Computed values

Pt(001)/P4mm-BaTiO3(001)/Pt(001) junction in short circuit, 21 cation planes thick, ending in TiO2, fcc Pt strained to fit the film, abrupt single-domain model | r2SCAN+rVV10 (remark: not checked against measurements) | ε_zz at the film center (relative to bulk at the same in-plane lattice) -0.5 % | mean cation–anion relative polar displacement along the plane normal in the bulk 0.14 Å